Calculated properties

Within DFT-r2SCAN, S substituting for Ni at the (110) twin boundary in MnP-type NiSi (1.47 solute atoms per nm²) is found to have a shortest S-Ni distance of 2.24 Å, a shortest S-Si distance of 2.25 Å, a Bader charge of the S solute of -1.41 e and an expansion normal to the boundary, relative to the clean one of 0.09 Å.